Task: estimate the ωB97M-V/C-PCM//B3LYP-D4 result for the cleavage of the Si–O bond by aqueous OH⁻ in the Si(OH)<sub>3</sub>-OSiF<sub>3</sub> cluster model of SiO<sub>2</sub> (3 additional explicit H₂O, etchant at 1 mol L⁻¹, associative reaction path) (remark: this method missed its lab check; the change with temperature is unreliable).
Answer: log₁₀(k<sub>TST</sub>/s⁻¹) per bond (80 °C, [etchant] = 1 M) 5.8

Task: estimate the HSE06 on r2SCAN+rVV10 geometries result for polar orthorhombic (Pca21) ZrO<sub>2</sub> with 6.25% Si on the cation sites, the dopants filling adjacent cation planes in turn, normal to the b axis (zero stress, Zr<sub>30</sub>Si<sub>2</sub>O<sub>64</sub> supercell, homogeneous switching via Pbcm with O atoms crossing the cation planes) (remark: not checked against measurements).
Answer: ferroelectric switching barrier 215.7 meV per formula unit

Task: estimate the rev-vdW-DF2 result for Ta(NH)Cl2 adsorbed on N-terminated ε-TaN(10-11) (remark: some starts fell apart, so it may be short-lived).
Answer: d_N–H of the adsorbed species 1.03 Å

Task: estimate the r2SCAN result for an O atom (bonded to 2 In and 2 Zn; 3.75 Å from the defect) at interstitial H (charge -1; as a hydroxyl; nearest metals Zn at 2.4 Å, Zn at 2.5 Å, Zn at 2.5 Å, Ga at 2.7 Å and In at 2.8 Å) in amorphous InGaZnO_x (In/Ga/Zn molar ratio 5/1/6) (remark: such values missed their lab check; a learned potential made the glass; it may ionize in a larger cell; metals trap two of the electrons, and in HSE06 such forms are almost never as stable as charge +1; includes a lasting rearrangement of the glass).
Answer: ¹⁷O QCC (C_Q) 1.49 MHz and asymmetry η<sub>Q</sub> of the quadrupole coupling tensor 0.55

Q: What does harmonic transition-state theory on optB88-vdW//rev-vdW-DF2 give for the reaction Rh(hfac)(CO)2* + O* → Rh(hfac)(CO)* + CO2* on Rh(211) (hfac: hexafluoroacetylacetonate) (remark: the same calculation in rev-vdW-DF2 missed its lab check on barriers; the saddle is only one stage's, and another may be higher; DFT didn't follow the whole path)?
A: The log10 of the forward reaction rate per site in s⁻¹ at unit coverages and 200 °C is -3.3, the log10 of the forward reaction rate per site in s⁻¹ at unit coverages and 300 °C is -0.6, the log10 of the forward reaction rate per site in s⁻¹ at unit coverages and 400 °C is 1.3 and the log10 of the backward rate constant in site⁻¹ s⁻¹ at 300 °C and unit coverages is 2.4.

Task: estimate the RPBE//r2SCAN+rVV10 result for the reaction ZrCl* + 3 F* → Zr vacancy + ZrF3Cl(g) at a top Zr atom (originally bonded to 6 F) on (-111)-oriented β-ZrF<sub>4</sub> surface (1.80 nm² supercell) (remark: not checked against measurements).
Answer: desorption energy of the volatile etch product 0.40 eV

Task: estimate the ωB97M-V//ωB97X-D3(BJ) result for the gas-phase dissociative electron attachment e⁻ + ZnMe(SiH3) → Zn(SiH3)⁻ + CH3 (remark: not checked against measurements).
Answer: thermochemical threshold at 0 K 1.75 eV

Task: estimate the r2SCAN result for an Cu atom dissolved interstitially in amorphous Na<sub>2</sub>Si<sub>2</sub>O<sub>5</sub> (defect charge -1, energetically preferred site of each cell, arithmetic mean over cells) (remark: this method missed its lab check; a learned potential made the glass).
Answer: nearest-neighbour distance from Cu 1.91 Å

Task: estimate the r2SCAN-D4//ωB97X-D3(BJ) result for the gas-phase dissociative electron attachment e⁻ + HfF4(SMe2) → HfF4⁻ + Me2S (remark: not checked against measurements).
Answer: thermochemical threshold at 0 K 0.35 eV

Task: estimate the transition-state theory on HSE06-D3(BJ)//r2SCAN+rVV10 result for tricarbonyl(1,3-cyclohexadiene)ruthenium adsorbed on a full inhibitor layer of (dimethylamino)trimethylsilane (bound by SiMe3(NMe2) + H* → SiC3H9* + C2H7N; 2.8 per nm²) on amorphous SiO<sub>2</sub> surface with an OH density of 4.1 nm⁻² (1.45 nm² supercell, gas pressure 10 Pa) (remark: not checked against measurements; one patch of a glass that a learned potential made; the slab has a lower form; with estimated vibrations).
Answer: log10 θ<sub>eq</sub> of the intact molecule at 250 °C, neglecting reactions -9.5

Task: estimate the HSE06 on r2SCAN geometries result for an O atom (bonded to 3 Ga; 2.12 Å from the defect) at an O vacancy (charge +2; the missing O was bonded to 2 Ga and 1 Zn; nearest metals Ga at 2.0 Å, Zn at 2.4 Å, Ga at 2.9 Å, Ga at 3.0 Å and Ga at 3.1 Å) in amorphous Ga-Zn mixed oxide with a molar Ga-to-Zn ratio of 5:1 (remark: such values missed their lab check; a learned potential made the glass; includes a lasting rearrangement of the glass).
Answer: ¹⁷O QCC (C_Q) 5.07 MHz

Q: What does r2SCAN+rVV10 give for a shorted parallel-plate capacitor made of (0001)-oriented WZ Al<sub>0.67</sub>Sc<sub>0.33</sub>N and (001)-oriented, iridium-terminated IrAl electrodes (IrAl of CsCl structure type constrained to the film's in-plane cell, ordered alloy 8 cationic layers thick with minority cations along zigzag chains, one domain, sharp interfaces) (remark: this method missed its lab check; the electrode is strained by up to 5.7%; includes any change in the interface's bonding)?
A: The ΔΦ<sub>B</sub> for electrons (P away from electrode − P toward electrode) is 0.46 eV, the electron barrier change ΔΦ<sub>n</sub> upon switching, scaled to the thick-film limit (polarization away from the electrode minus toward it) is 0.48 eV and the effective screening length of the electrodes is 0.020 Å.

Q: What does HSE06 ΔSCF on r2SCAN+rVV10 geometries give for a C atom (in C2H6Al; bonded to 3 H and Al; one of 2 alike) of reacted AlMe3 (split into C2H6AlCl (with Cl from the slab, with no bond to the surface) and CH3 (on Si)) on (2×1)-reconstructed Si(100) surface with each dimer atom capped by one Cl (adsorbate coverage of 0.85 per nm²) (remark: its lab check passed, but had no case like this; other products may be lower)?
A: The C 1s core-level binding energy (CLBE, from the surface's pre-adsorption vacuum level, aligned to one measured peak) is 288.90 eV.

Q: What does DD-RSH-CAM give for a N interstitial in zincblende GeSi (remark: a lower state may be missing; this method missed its lab check on levels)?
A: The zero-phonon line (ZPL) for hole capture at q = -1 is 0.59 eV, the reorganization energy for hole capture by the q = -1 defect is 0.27 eV, the average phonon energy ⟨ħω⟩ for hole trapping at a defect of charge -1 is 34 meV, the lower limit on the Huang–Rhys factor for hole capture by a center of charge -1 is 7.8, the classical barrier ΔE<sub>b</sub> for non-radiative hole capture in the -1 charge state is 0.10 eV and the vertical emission energy for radiative hole capture by the -1 state is 0.33 eV.

Task: estimate the r2SCAN on r2SCAN+rVV10 geometries result for a C atom (bonded to 3 H and N; one of 3 alike) of intact adsorbed NMe3 on amorphous Al2O3 with 7.2 OH per nm² (coverage 0.90 per nm²) (remark: one small patch, and a learned potential made the glass; the surface is metastable, as it has a lower form).
Answer: ground-state QTAIM charge of C 0.24 e, Bader charge of C with the core hole (hole charge included) -0.79 e, gain in QTAIM electron population of the adsorbate due to the core hole (exaggerates the charge transfer) 0.09 and range of initial-state C 1s core-level shifts among like atoms (max − min) 0.21 eV

Task: estimate the ωB97M-V without VV10//ωB97X-D3(BJ) result for gaseous GaMe(SMe) (name: (methanethiolato)(methyl)gallium) (remark: not checked against measurements).
Answer: mean electronic polarisability at zero frequency 13.0 Å3

Q: What does rev-vdW-DF2 give for Zn substituting for one Ni atom at a depth of 0.5 Å in Ni/Si-terminated NiSi(111) (lattice parameters b < a < c)?
A: The Zn height above the topmost atoms of the clean surface is -0.27 Å, the off-center displacement of Zn is 0.38 Å, the r(Zn–nearest Si) is 2.50 Å, the r(Zn–nearest Ni) is 2.51 Å, the net charge on zinc (Bader partitioning) is 0.21 e and the maximum host-atom displacement is 1.12 Å.

Task: estimate the transition-state theory on rev-vdW-DF2//r2SCAN+rVV10 result for H2 adsorbed on a full inhibitor layer of butanethiol (bound by BuSH → C4H9* + S* + ½ H2; 2.7 per nm²) on W(110) (clean surface) (1.48 nm² supercell, gas pressure 10 Pa) (remark: r2SCAN+rVV10 missed its lab check on layers' densities and losses).
Answer: log10 θ<sub>eq</sub> of the intact molecule at 250 °C, neglecting reactions -7.0

Task: estimate the r2SCAN result for an O atom (bonded to 1 In and 2 Ga; 2.97 Å from the defect) at an O vacancy holding one H (charge +1; as H on metal; the missing O was bonded to 2 Ga and 2 Zn; nearest metals Ga at 1.8 Å, Ga at 1.9 Å, Zn at 2.6 Å, Zn at 3.3 Å and Zn at 3.6 Å) in amorphous InGaZnO4 of low density (5.24 g/cm³) (remark: such values missed their lab check; a learned potential made the glass).
Answer: ¹⁷O QCC (C_Q) 5.04 MHz and asymmetry η<sub>Q</sub> of the quadrupole coupling tensor 0.42

Task: estimate the r2SCAN on r2SCAN+rVV10 geometries result for a freestanding (11-20)-oriented film of wurtzite AlN (P63mc, 10 cation layers thick) (uncovered surfaces) (remark: not checked against measurements).
Answer: surface formation energy (mean of both faces) 2.5 J/m2, energy above the bulk wurtzite phase (P63mc) 423.7 meV per cation and abs(E<sub>vac</sub>(top face) − E<sub>vac</sub>(bottom face)) 0.00 eV

Task: estimate the HSE06-D3(BJ)//r2SCAN+rVV10 result for the reaction BuNH2 → C4H10N* + H* (by N-H scission, opening one of the surface's Si-N bonds; BuNH2 = butylamine) on a-Si<sub>3</sub>N<sub>4</sub> with 4.3 NH<sub>2</sub>/nm² and 4.3 NH/nm² (surface cell area 1.16 nm²) (remark: r2SCAN+rVV10 missed its lab check on barriers; its edge-sharing tetrahedra may be unusually reactive; one patch of a glass that a learned potential made; the slab has a lower form).
Answer: energy barrier with respect to the adsorbed state 1.60 eV and ΔE<sub>TS</sub> (vs. separated reactants) 0.68 eV

Task: estimate the r2SCAN+rVV10 result for S at the Sn site of monolayer SnS in its puckered, phosphorene-type phase (free-standing) (remark: the same atoms are lower as another defect; one charge is never the lowest in HSE06 (negative U); an unsure charge correction; such values missed their lab check).
Answer: (-1/-2) CTL above the VBM 0.80 eV, (-1/-2) CTL below the CBM 1.07 eV and defect level ε(-1/-2) with respect to the vacuum level -4.15 eV

Task: estimate the PBE0-D3(BJ)//ωB97X-D3(BJ) result for dissociative electron capture by gaseous SiF<sub>3</sub>(NiPr<sub>2</sub>) to form the SiF<sub>3</sub>⁻ anion and neutral NiPr<sub>2</sub> (remark: not checked against measurements).
Answer: thermochemical threshold at 0 K 2.01 eV

Task: estimate the optB86b-vdW on r2SCAN geometries result for Ta diffusion via vacancies in Ta<sub>2</sub>C (space group P-3m1) (host-atom diffusion) (remark: not checked against measurements; activation energies built on it missed their lab check).
Answer: barrier to migration parallel to the (001) plane 2.97 eV and upper-bound activation energy for migration in three dimensions 5.74 eV

Q: What does r2SCAN give for a Ru interstitial in α-quartz GeO<sub>2</sub> (remark: this charge state isn't settled)?
A: The nearest-neighbour Ru–O distance, charge state +4 is 1.85 Å and the nearest-neighbour Ru–O distance, charge state +3 is 1.92 Å.

Task: estimate the ωB97X-D3(BJ) result for gaseous SeH(iPr)⁻ (doublet, in loosely held pieces, anion of: hydrido(isopropyl)selenium) (remark: the ion is at best metastable).
Answer: stockholder (Hirshfeld) charge on Se -0.80 e and Hirshfeld N<sub>α</sub> − N<sub>β</sub> for the Se atom 0.01

Task: estimate the r2SCAN result for HfO<sub>2</sub> (polar orthorhombic, No. 29) doped with In and Nb on 12.5% and 12.5% of the cation sites respectively (zero external stress, single Hf<sub>24</sub>In<sub>4</sub>Nb<sub>4</sub>O<sub>64</sub> SQS cell, concerted ferroelectric switching via tetragonal geometry) (remark: not checked against measurements; the tetragonal structure is no minimum here, so the path may pass by others).
Answer: ferroelectric switching barrier 62.0 meV per formula unit, energy of the switched state relative to the initial state, with the dopant sites unchanged -0.2 meV per formula unit and c-axis spontaneous polarization, half the polarization change on switching 50.9 μC cm⁻²

Q: What does transition-state theory with Eckart tunneling on PW6B95-D3(BJ)//ωB97X-D3(BJ) give for the gas-phase reaction CoCp(CO)2 + Si(NH2)4 → Co(NH2)(CO)2 + Si(NH2)3(cyclo[CHCHCHCHCH]) (second reactant: a molecular model of an amino group; surface modeled: silicon nitride) (remark: not checked against measurements; another of the model's groups binds in the highest saddle, which may lie too low; needs a change of spin, so may be far slower)?
A: The base-10 logarithm of the bimolecular rate constant in cm³ molecule⁻¹ s⁻¹ for the triplet path at 100 °C in the high-pressure limit is -37.1, the base-10 logarithm of the bimolecular rate constant in cm³ molecule⁻¹ s⁻¹ for the triplet path at 200 °C in the high-pressure limit is -31.7, the base-10 logarithm of the bimolecular rate constant in cm³ molecule⁻¹ s⁻¹ for the triplet path at 300 °C in the high-pressure limit is -28.8 and the base-10 logarithm of the bimolecular rate constant in cm³ molecule⁻¹ s⁻¹ for the triplet path at 400 °C in the high-pressure limit is -26.7.

Q: What does scalar-relativistic PBE0 give for a neutral Ca atom interacting with a neutral Ba atom in vacuum (lowest state identified, atoms colliding head-on, vs. initial relative kinetic energy) (remark: not checked against measurements; the basis may hold a barely bound electron too tightly)?
A: The r<sub>min</sub> at 1000 eV is 0.610 Å.

Task: estimate the ωB97M-V/SMD//B3LYP-D4 with no outer waters result for the water-solvated [Sb(NO<sub>3</sub>)(OH)<sub>2</sub>(H<sub>2</sub>O)<sub>2</sub>] complex (distorted square pyramidal, singlet, ligand bound by 1 O; ligand, in any protonation state: nitrate).
Answer: energy of the highest occupied molecular orbital -10.183 eV, E(LUMO) (may correspond to a diffuse state) 0.616 eV, ΔG<sub>solv</sub> (implicit solvent) -153.2 kJ mol⁻¹ and dipole moment 16.30 D

Q: What does r2SCAN+rVV10//rev-vdW-DF2 give for L12 Al3Sc (space group Pm-3m) (remark: counts from a magnetic state of an element, which rev-vdW-DF2 finds nonmagnetic)?
A: The heat of formation at 298 K from harmonic phonons is -0.493 eV/atom.

Q: What does r2SCAN give for Nb on Hf's site next to a vacancy of O in monoclinic HfO2 (space group P21/c) (on the O site with 3 Hf neighbours at a mean 2.08 Å, net spin 1 μB at charge -2 and 2 μB at charge -3, in a metastable form at charge -2) (remark: the spin is unsure; from an extrapolated curve; such values missed their lab check)?
A: The structural relaxation energy of the q = -3 state from the atomic positions of the q = -2 state is 0.80 eV and the S (q = -3, from the q = -2 geometry) is 26.